Al2CO [P-4m2], ε_biax = -1% in the (001) plane | LDA | atomic volume: 10.8 A^3/atom
CaAlSnH [P3m1] | PBEsol on HSE06 bands with spin–orbit coupling (remark: doubtful) | hole mobility parallel to c at T = 300 K: 204.3 cm²/(V s)
CeZn2GaAl [Imm2] | PET-OMat-S (machine-learned potential) | formation energy per atom: -0.41 eV per atom
Ti2CuAg3 [P-6m2], +0.75% biaxial strain in the (11-20) plane | r²SCAN | DOS near EF (about ±0.2 eV): 0.708 states/eV per atom | elastic strain energy: 1.115 meV per atom | average in-plane stress (tensile positive): 1.509 GPa
Ba5SSe4 [Immm], +1.6% [010] uniaxial strain | PBEsol | static relative permittivity: 14.9
Na2CdF6 [Fm-3m] | PBEsol | lowest zone-center optical phonon frequency (negative if imaginary): -111.0 1/cm
BaIrF6 [R-3m], -1.5% biaxial strain in the (11-20) plane | PBEsol (remark: without LO-TO splitting) | ω_max(Γ): 618 1/cm
In2BAlAs4 [R3m] | r2SCAN+D3(BJ)-ATM | DOS near EF (about ±0.2 eV): 0.035 states/eV per atom